Calculated properties

Sc2SbBi (space group Pbcm), substitutional Ge on the Bi site (GeBi), 1-in-8 replacement | HSE06 | substitution energy E_sub: 0.59 eV
RuAl2 (space group I4/mmm), substitutional Zr on the Ru site (ZrRu), 1-in-9 replacement | AM05 (remark: doubtful: it includes the strain energy of another functional's geometry) | substitution energy E_sub: 3.12 eV